Calculated properties

When the band of the Si-O stretch of OH bonded to Si (mixed with the bend of OH bonded to Si; motion of the slab's own bonds; the lower in wavenumber of 2 such; one mode per cell) at the reacting site before the step O-MoCl4* + N2H4 → O-MoCl3(NHNH2)* + HCl (earlier: MoCl5 binds at O-H and loses Cl as HCl) on α-cristobalite SiO2(101) with 4.9 single silanols per nm² (1.6 nm² cell) is calculated with r²SCAN+rVV10 (remark: such values missed their lab check in r2SCAN+rVV10), the harmonic normal-mode frequency is 912 cm-1.